Computed values

MS-B86bl run on Heusler AlAu2Sc finished: DOS near EF (about ±0.2 eV) = 0.430 states/eV per atom, mean Fermi velocity ⟨vF⟩ = 7.505 10⁵ m/s